Crystal  System  Theory  Remark  Result
substitutional W on an In site near the amorphous HfO2/amorphous In3GaZn2O8 interface  6.6 Å into the amorphous In3GaZn2O8 from interface 1  HSE06  one site in one model; one charge is only metastable; the glass itself may hold the carrier; this method missed its lab check  +3/+2 CTL referenced to the VBM of amorphous In3GaZn2O8 2.60 eV
O vacancy near the amorphous Al2O3/amorphous In3GaZn2O8 interface  0.6 Å into the amorphous In3GaZn2O8 from interface 2  TASK  one site in one model; the glass itself may hold the carrier; a lower structure may be missing; the same calculation in HSE06 missed its lab check  +2/0 CTL referenced to the VBM of amorphous In3GaZn2O8 1.78 eV